First-principles data

Crystal; Method; Remark; Static dielectric constant
Si0.78Mg0.22O1.187N0.396 glass; r2SCAN; a learned potential made the glass; 6.25
(HfO2)0.698(ZrO2)0.26(Al2O3)0.042 glass; r2SCAN; a learned potential made the glass; 19.1
In20Ge29Te51 glass; r2SCAN; a learned potential made the glass; 26.7
B49Si18H17C16 glass (mass density 2.239 g cm⁻³); r2SCAN; a learned potential made the glass; 13.7